First-principles data

amorphous Ga2O3, O atom (bonded to 3 Ga at 1.82 to 1.94 Å), defect-free, quenched sample 5 by r2SCAN with semicore states (remark: such values missed their lab check; a learned potential made the glass) -> ¹⁷O quadrupolar coupling constant C_Q 5.59 MHz
a-GaZnO (Ga:Zn = 5:1), O atom (bonded to 2 Ga and 1 Zn; 2.93 Å from the defect) (the higher in coupling of 2 such) at an O vacancy with one H 2.4 Å away (charge -1; as H on metal; the missing O was bonded to 3 Ga; the metals nearest to the vacant site are Ga at 1.5 Å, Ga at 1.7 Å, Ga at 2.1 Å, Ga at 3.1 Å and Zn at 3.4 Å) by LAK on r2SCAN geometries (remark: such values missed their lab check; a learned potential made the glass; metals trap two of the electrons) -> ¹⁷O quadrupolar coupling constant C_Q 5.72 MHz